Computed values

## CH₃CNHCH* on Ru(0001)
RPBE//rev-vdW-DF2 results
remark: the same calculation in rev-vdW-DF2 missed its lab check
formation energy E_f with respect to gaseous CH₄, NH₃ and H₂: 4.02 eV

## N₂ interstitial in melt-quenched amorphous InGaZnO₄ (quench rate: 270 K/ps), site: beside a void, form at q = 0: N₂ molecule, metal bonds: In at 2.53 Å on the first N, none on the second N, EC − EF = 0 eV, reference: N₂(g)
HISS results
remark: a learned potential made the glass; not checked against measurements; without dispersion; one site in one model
formation energy of the defect in the 0 charge state: 0.53 eV

## MoO2(acac) adsorbed on Mo(321), acac: acetylacetonate
RPBE//rev-vdW-DF2 results
remark: the same calculation in rev-vdW-DF2 missed its lab check
reaction energy to form it from solid molybdenum and gaseous CH₄, H₂O and H₂: 2.85 eV